Simulation summary

* HfTe₂ (hafnium telluride) in P6₃mc, #186: r2SCAN+rVV10 daylight transmittance of a 10 nm film 45 %